{"compound": "molybdenum (111) surface with adsorbed BH", "system": "A = 1.2 nm²", "method": "rev-vdW-DF2", "E_form per adsorbate (mean, 0.8 nm⁻², reference states BH₃(g), H₂(g)) [eV]": -1.81, "E_form per adsorbate (mean, 5.8 nm⁻², reference states BH₃(g), H₂(g)) [eV]": -2.27, "E_form per adsorbate (mean, 8.3 nm⁻², reference states BH₃(g), H₂(g)) [eV]": -2.23, "E_form per adsorbate (mean, 11.6 nm⁻², reference states BH₃(g), H₂(g)) [eV]": -2.18, "E_form per adsorbate (mean, 14.1 nm⁻², reference states BH₃(g), H₂(g)) [eV]": -2.01, "E_form per adsorbate (mean, 17.5 nm⁻², reference states BH₃(g), H₂(g)) [eV]": -1.88}
{"compound": "CHC on CoSi₂(110) with mixed Co/Si termination", "system": "A = 1.21 nm²", "method": "RPBE//rev-vdW-DF2", "remark": "not checked against measurements; the surface itself rearranges; at best metastable in rev-vdW-DF2", "E_form per adsorbate (mean, 9.9 nm⁻², reference states CH₄(g), H₂(g)) [eV]": 4.42}